DFT results

According to vdW-DF-cx, YTiB4 (No. 71) (on the lattice of YZrB4) has a density of states within about 0.2 eV of the Fermi level of 0.279 states/eV per atom.